Computed values

Q: What does DFT (r2SCAN) give for CsY3Zn4Te2 (P-3m1)?
A: The theoretical density is 5.51 g/cm3, the formation energy with respect to competing phases is 24 meV/atom, the crystal binding energy relative to isolated atoms is 3.26 eV atom⁻¹ and the density of states at the Fermi level is 0.26 per eV per atom.

Task: estimate the DFT (r2SCAN) result for Ba<sub>2</sub>GePd<sub>2</sub> (Fdd2).
Answer: mean absorption cross section per unit volume of a small sphere in water at wavelengths from 400 to 700 nm 20.8 μm² per μm³

Task: estimate the DFT (PBEsol) result for scheelite-type LuO<sub>4</sub>V.
Answer: formation energy from the elements -3.02 eV atom⁻¹

Task: estimate the r²SCAN+rVV10 result for AgCdTeI (Cc).
Answer: magnetic moment per atom 0.00 μB per atom